β-Si3N4(0001) surface terminated with 6.0 F and 6.0 NH per nm², ligand transfer F* + SiCl(CH3)3 → Cl* + SiF(CH3)3, which hands Cl to a top Si atom (originally bonded to 3 N and 1 F), 1.50 nm² slab cell by r2SCAN+rVV10 -> Cl-Si distance of the newly formed bond in the product 2.07 Å